At the DFT (r2SCAN) level, the (110) surface of G-phase Mg<sub>6</sub>Ni<sub>16</sub>Ge<sub>7</sub> (spin-unpolarized) shows a specific surface energy of 1.62 J/m^2.
According to DFT (r2SCAN), the (0001) face of trigonal CaGe2LiNi2 in No. 164 (no spin) has a specific surface energy of 1.22 J/m^2.
At the DFT (r2SCAN) level, the (101) surface of Hf<sub>2</sub>Ti<sub>2</sub>N<sub>3</sub> in C2/m shows a specific surface energy of 1.96 J/m^2.
At the r2SCAN+rVV10 level, the (110) surface of HgZnTe2 in I-42d shows a specific surface energy of 0.34 J/m^2.
According to DFT (r2SCAN), the (011) surface of Sc4GeSe2 in Cmcm has a specific surface energy of 0.81 J/m^2.
According to DFT (PBEsol), the (130) surface of Ti<sub>4</sub>SiN<sub>2</sub> in Cmcm has a specific surface energy of 1.84 J/m^2.
At the DFT (r2SCAN) level, the (210) surface of Fe<sub>13</sub>Co<sub>3</sub> in Pm-3m shows a specific surface energy of 2.68 J/m^2.
At the DFT (r2SCAN) level, the (100) surface of Te2O5 in P21 shows a specific surface energy of 0.73 J/m^2.
At the r2SCAN+rVV10 level, the (100) surface of Ag<sub>2</sub>CdSnSe<sub>2</sub>S<sub>2</sub> in C2 shows a specific surface energy of 0.35 J/m^2.
According to r2SCAN+rVV10, the (110) surface of Sc<sub>5</sub>SbTe<sub>4</sub> in I4/m has a specific surface energy of 0.71 J/m^2.
According to DFT (r2SCAN), the (110) surface of KAu<sub>3</sub>Cd<sub>2</sub> in Cmcm has a specific surface energy of 0.54 J/m^2.
According to DFT (r2SCAN), the (210) surface of beta-PbO<sub>2</sub> in P4<sub>2</sub>/mnm has a specific surface energy of 1.01 J/m^2.
At the DFT (r2SCAN) level, the (10-14) surface of YIn(BO<sub>3</sub>)<sub>2</sub> in R-3 shows a specific surface energy of 0.91 J/m^2.
At the r2SCAN+rVV10 level, the (010) surface of SmSnBi in Cmcm shows a specific surface energy of 0.98 J/m^2.
At the DFT (r2SCAN) level, the (100) surface of YFe<sub>2</sub>Al<sub>10</sub> in Cmcm shows a specific surface energy of 1.27 J/m^2.
At the DFT (r2SCAN) level, the (10-14) surface of Sc2SiTe in R-3m shows a specific surface energy of 0.67 J/m^2.